First-principles data

Nb2CuO6 (P-1, triclinic), (100) face, t_film = 10.9 Å by HLE16 (remark: not the ground state) -> magnetic moment 0.11 μB per atom
Mo3S3I (R-3, rhombohedral) by r²SCAN+SOC -> density of states within about 0.4 eV of the Fermi level 0.566 states/eV per atom
FeRuSi (Cmcm, orthorhombic), (100) face, t_film = 7.6 Å by rVV10+SOC -> density of states within about 0.2 eV of the Fermi level 0.998 states/eV per atom, largest spin moment on one atom 2.297 μB, largest orbital moment on one atom, in size 0.062 μB
VZr2Hf2N5 (C2/m, monoclinic), (100) face, t_film = 13.7 Å by r2SCAN -> surface energy 2.85 J/m²
Cd2RaP2 (I4/mmm, tetragonal) by sX-LDA -> calculated band gap 0.52 eV
Ga7InP7As (Cm, monoclinic) by r2SCAN -> lattice constant a 7.821 Å, lattice constant b 15.65 Å, lattice constant c 5.535 Å
PdNb, (100)-oriented film, ~9 Å thick, indexed on the ordered crystal's axes, outermost Nb replaced by V by HSE06 -> density of states within about 0.2 eV of the Fermi level 0.440 states/eV per atom, spin polarisation near the Fermi level 24.85 %, largest spin moment on one atom 2.119 μB
Au4GeBi2 (P21/m, monoclinic), neutral vacancy on the Bi sublattice (next to 6 Au and 1 Ge), 28-atom simulation cell, with respect to the elemental phases by SevenNet-l3i5 (machine-learned potential) -> formation energy 0.52 eV
SnFr2I4, (100)-oriented film, ~12 Å thick, indexed on the ordered crystal's axes, outermost I replaced by Br by SCAN+rVV10 -> electron affinity 3.20 eV
AuLiP2 (Cc, monoclinic), Cu substitutional on Au, 1 out of 10 by M08-HX -> calculated widest gap near the Fermi level 2.570 eV, calculated gap between filled and empty levels 2.570 eV
SrLiP (P4/nmm, tetragonal), neutral vacancy on the Li sublattice, 24-atom simulation cell, with respect to the elemental phases by r²SCAN+D3(BJ)-ATM -> formation energy 2.05 eV
CuSr2Ba (R-3m, rhombohedral) by LDA -> calculated band gap 0.00 eV
VNb3Te8, isolated sheet by LDA (remark: not the ground state) -> density of states within about 0.4 eV of the Fermi level 0.637 states/eV per atom, spin polarisation near the Fermi level 0.72 %, largest spin moment on one atom 1.291 μB
ZrP2O6F2 (P-3m1, trigonal), isolated sheet, thickness 1 layer by HSE06+D3 -> calculated smallest direct gap 6.155 eV
USrO4 (R-3m, rhombohedral), (11-20) face, t_film = 3.9 Å by PET-OMat-S (machine-learned potential) -> surface energy 0.50 J/m²
VWB4 (Pmmm) by PBEsol -> volume 8.2 Å³ per atom
In4PAsSb2 (I-42m, tetragonal), Mg substitutional on In, 1 out of 16 by SG4 (remark: doubtful) -> substitution energy -0.08 eV
Zn3Cd4S6Se (R3m, rhombohedral), neutral vacancy on the Cd sublattice (site 2 of 4), 42-atom host supercell by PBEsol (remark: doubtful) -> net spin moment of the cell 0.491 μB, largest spin moment on one atom 0.086 μB
InScSe2 (R3m, rhombohedral), (11-20) face, t_film = 5.7 Å by HSE06 -> surface energy 0.51 J/m²
L12 Rh3Nb, (111) face, t_film = 11.1 Å by HSE12+SOC -> density of states within about 0.2 eV of the Fermi level 0.618 states/eV per atom
cubic perovskite NbBaO3 (Pm-3m, cubic), Ta substitutional on Nb, 1 out of 8 by HSE06 (remark: doubtful: it includes the strain energy of another functional's geometry) -> substitution energy -0.32 eV
AlZnCuNi (F-43m, cubic) by PBEsol -> bulk modulus 153 GPa
ZrAg2K2S4 (C2, monoclinic), neutral antisite Zr on the Ag sublattice (site 1 of 2), 36-atom host supercell by HSE06 -> calculated widest gap near the Fermi level 1.436 eV, calculated gap between filled and empty levels 0.949 eV, net spin moment of the cell 1 μB, largest spin moment on one atom 0.170 μB
GaZnHf4N2 (P-6m2, hexagonal), Cd substitutional on Zn, 1 out of 4 by SevenNet-l3i5 (machine-learned potential) -> substitution energy 0.40 eV